Simulation summary

Compound  Symmetry  Theory  Isochoric specific heat at 298 K [J/(g K)]
calcium iron rhodium oxide (Ca3FeRhO6)  R-3c, rhombohedral  r2SCAN+U  0.588
NASICON-type AgHf2(PO4)3  -  DFT-r2SCAN  0.402
IrSe2F  R3m, rhombohedral  r2SCAN+rVV10  0.245
copper magnesium aluminum oxide (CuMg14AlO16)  P4/mmm, tetragonal  DFT-r2SCAN  0.864
AgIn4AlSe8  P-42m  r2SCAN+rVV10  0.270
Cu2FeSnS4  I-42m  DFT-r2SCAN  0.423
K3Sc3SnS8  R-3m  DFT-r2SCAN  0.548
LaMnSbO6  P312  r2SCAN+U  0.404
Li(H2SeO3)(HSeO3)  Pc  DFT-r2SCAN  0.693
cobalt gold oxide (CoAuO2)  P63/mmc, hexagonal  r2SCAN+U  0.253
NH4B3O5  C2/c  DFT-r2SCAN  1.05
magnesium zinc oxide (MgZn2O3)  Imm2, orthorhombic  DFT-r2SCAN  0.569
Mg7SiN6  Ibam, orthorhombic  DFT-r2SCAN  0.887
AlV3O9  C2/c  DFT-r2SCAN  0.701
Gd2Zn(SO4)2(TeO3)2  P-1  DFT-r2SCAN  0.404
Ce2N2Se  P-3m1, trigonal  DFT-r2SCAN  0.280
ordered In0.75Al0.25N  Cm, monoclinic  DFT-r2SCAN  0.346
neodymium metaphosphate  C2221, orthorhombic  DFT-r2SCAN  0.538
Cu3TaTe3S  R3m  r2SCAN+rVV10  0.240
barium manganese niobate  P-3m1, trigonal  r2SCAN+U  0.387
barium aluminum titanium oxide (Ba3Al10TiO20)  C2/m, monoclinic  DFT-r2SCAN  0.556
thallium palladium fluoride (TlPdF3)  Pm-3m, cubic  DFT-r2SCAN  0.312
perovskite rubidium copper trifluoride  I4/mcm, tetragonal  DFT-r2SCAN  0.541
FeBAs2O6  C2/c, monoclinic  r2SCAN+U+rVV10  0.550
SnP2O6F2  P-3  r2SCAN+rVV10  0.564
C10H8MnN6O4S2  P-1, triclinic  r2SCAN+rVV10  0.909
Cs2Li3I5  C2/m  r2SCAN+rVV10  0.260
NbO2I  Pnma  r2SCAN+rVV10  0.320
EuH2  Pnma  DFT-r2SCAN  0.263
cesium sodium vanadium oxide (Cs2NaVO4)  P21/m, monoclinic  DFT-r2SCAN  0.405
ordered Al2CSe0.5S0.5  I-4, tetragonal  DFT-r2SCAN  0.611
barium platinum sulfide (Ba3PtS2)  Immm, orthorhombic  r2SCAN+rVV10  0.216